Computed values

1. InGaAl2N4 (indium gallium aluminum nitride) (space group #111): rVV10 volume 12.3 Å³ per atom
2. TaWSe3Te (space group P3m1), +2% uniaxial strain along [1-100]: DFT (LDA) density of states within about 0.2 eV of the Fermi level 0.574 states/eV per atom